Simulation summary

Calculations on gaseous AlH(NEtMe)⁺ (cation of: (ethylmethylamido)hydridoaluminium) with ωB97M-V//ωB97X-D3(BJ) yield a spin multiplicity of the lowest electronic state of 1.
With PBEsol ΔSCF on r²SCAN+rVV10 geometries, we obtain for a surface O atom (bonded to Ru, and to Al of the adsorbate; 0.8 Å above the adsorbate-free surface's top heavy atom) beside reacted AlH3(NMe3) (split into C3H11AlN (on O and Ru) and H (on Ru)) on Ru(0001), with a quarter layer of O in hcp hollows (2×2) (coverage 0.99 per nm²) (remark: its lab check passed, but had no case like this; other products may be lower) a BE(O 1s) relative to the Fermi edge with single-line experimental calibration of 528.80 eV.
With RPBE on r²SCAN+rVV10 geometries, we obtain for one Ag atom on free-standing monolayer 1H-MoS2 with a 21.8° tilt boundary of pentagons and heptagons, with Mo-Mo bonds (remark: the same calculation in r2SCAN+rVV10 missed its lab check) a binding energy at the most stable site, relative to the free atom (positive = bound) of 1.33 eV, an energy at the penetration transition state, referenced to the free atom of 1.74 eV, a lowest-energy-site energy with respect to an adatom on the pristine monolayer of -1.18 eV and a ΔE_TS for passing through the sheet (ref. adatom on pristine sheet) of 1.89 eV.
With transition-state theory on optB88-vdW//r²SCAN+rVV10, we obtain for the reaction O-H* + HfCp2Me2 → O-Hf(C5H5)2Me* + CH4 (HfCp2Me2 = bis(cyclopentadienyl)dimethylhafnium) on methylated a-SiO2 representing SiOCH, with surface densities of 2.8 nm⁻² for Si-CH3 and 1.4 nm⁻² for OH (1.45 nm² surface unit cell, gas-phase pressure of 10 Pa) (remark: not checked against measurements; one patch of a glass that a learned potential made; the slab may have a lower form) an Arrhenius activation energy for desorption of the gaseous product at 250 °C of 0.11 eV and a log10 k_des (k_des in s⁻¹) for the gaseous product at 250 °C of 11.4.
Calculations on the reaction GeF3Cl(g) + e⁻ → GeF2Cl⁺(g) + F(g) + 2e⁻ with ωB97M-V//ωB97X-D3(BJ) (remark: not checked against measurements) yield a thermochemical threshold at 0 K of 14.58 eV.
Calculations on one C atom on free-standing monolayer h-BN with a single N vacancy (the relaxed defect's two sides differ, and one is called the upper, where it lands from above) with rev-vdW-DF2 on r²SCAN+rVV10 geometries yield a total magnetic moment μ_tot (spin contribution) of 1 μ_B.
With HSE06, we obtain for Ti on Mo's site in free-standing monolayer 2H-MoS2 (remark: such sites, shapes and spins missed their lab check) a shortest Ti–S bond length, charge state +1 of 2.41 Å, a Bader charge of the Ti atom in charge state +1 of 1.74 e, a shortest Ti–S bond length, charge state 0 of 2.40 Å, a Bader charge of the Ti atom in charge state 0 of 1.73 e, a total spin magnetisation (q = -1) of 1 μ_B and a shortest Ti–S bond length, charge state -1 of 2.37 Å.
Calculations on the gas-phase dissociative ionization e⁻ + SiMe(OMe)2 → Si(OMe)2 + CH3⁺ + 2 e⁻ with r²SCAN-D4//ωB97X-D3(BJ) (remark: not checked against measurements) yield a thermochemical threshold at 0 K of 11.94 eV.
With PBE0-D3(BJ)//ωB97X-D3(BJ), we obtain for the gas-phase dissociative electron attachment e⁻ + Ni(OMe)2 → Ni(OMe) + OCH3⁻ (remark: not checked against measurements) a thermochemical threshold at 0 K of 2.22 eV.
Calculations on the aqueous cleavage of the Si-O bond of SiF2-O in the ring SiF2O(SiH2O) (a cluster model of strained SiO2) by acid hydrolysis with H3O⁺ (3 additional explicit water molecules, 1 M etchant, associative mechanism) with ωB97M-V/C-PCM//B3LYP-D4 (remark: this method missed its lab check; rough, as its top isn't a saddle; probably too high, as the hydronium must stay beside the bond) yield an effective activation Gibbs energy at 25 °C (maximum rise above the lowest preceding minimum, reactants included) of 38.8 kJ mol⁻¹ and a log10 of the Eyring rate constant per bond (s⁻¹) at 25 °C and 1 M etchant of 6.0.
With transition-state theory on ωB97M-V, we obtain for the gas-phase reaction WBr5 + H2 → WHBr4 + HBr (remark: not checked against measurements; spin-orbit coupling is treated only roughly) a lg(k′/s⁻¹) at 200 °C and 100 Pa coreactant partial pressure, pseudo-first-order of -6.5, a lg(k′/s⁻¹) at 300 °C and 100 Pa coreactant partial pressure, pseudo-first-order of -4.8 and a lg(k′/s⁻¹) at 400 °C and 100 Pa coreactant partial pressure, pseudo-first-order of -3.6.
Calculations on an intermediate in the oxidative addition reaction Pt(CH3)2 + N2H4 → Pt(CH3)2(NH2)2 in the gas phase (singlet, with both the reactant and the product bonds) with ωB97X-D3(BJ) yield a N–N distance (breaking bond) of 1.44 Å, a N–N Mayer bond order (breaking bond) of 0.99, a Pt-N internuclear distance for the bond formed in going from reactants to products of 2.27 Å and a platinum-nitrogen bond order from Mayer analysis for the bond that the reaction forms of 0.21.
With transition-state theory on r²SCAN+rVV10, we obtain for the reaction MoO2Cl2 → MoO2Cl* + Cl* on clean NiAl(110) surface (0.92 nm² surface unit cell, gas-phase pressure of 10 Pa) (remark: this method missed its lab check on sticking probabilities; a higher saddle may lie on the way) a lg(k_rev/s⁻¹), T = 250 °C of 10.2.
With HSE06 on r²SCAN geometries, we obtain for an H atom (neighbours In at 1.90 Å (which has 5 O), In at 1.98 Å (4 O); nearest O at 2.52 and 2.56 Å) at interstitial H (charge -1; as H on metal; nearest metals In at 1.9 Å, In at 2.0 Å, Ga at 3.2 Å, Ga at 3.3 Å and In at 3.3 Å) in amorphous InGaZnO_x (In/Ga/Zn molar ratio 2/1/1) (remark: such values missed their lab check, which had only other elements; a learned potential made the glass; usually not the lowest form at this charge; the sign means little, as η is near 1) a C_Q(²H) of 0.032 MHz and an asymmetry parameter η of the electric field gradient tensor of 0.97.
With r²SCAN+rVV10, we obtain for HNMe2 adsorbed on bare bixbyite In2O3(111) (intact molecule, surface coverage 0.56 nm^-2) a shortest bond from adsorbate N to surface In of 2.33 Å, a largest adsorption-induced change in C-N bond length of 0.018 Å and a largest adsorption-induced change in C-H bond length of -0.011 Å.
With GGA-PBEsol, we obtain for Mg-Hf co-doped wurtzite Al0.75Sc0.25N with 2.08% Mg and 2.08% Hf on the cation sites (stress-free, Al34Sc12HfMgN48 SQS supercell, one configuration, monodomain) (remark: the same calculation in r2SCAN+rVV10 missed its lab check) a d33 of 19.6 pm/V, a d31 of -7.2 pm/V, a d15 of -3.0 pm/V and a d33,f (clamped film, along c) of 11.04 pm/V.